Calculated properties

With MACE-MPA-0 (machine-learned potential), we obtain for SnGeTa2O6 (#5) (remark: doubtful: the cell and its end members may not have kept one structure) a formation energy referenced to the C2 phases of SnTaO3 and GeTaO3 of -2.204 meV atom⁻¹.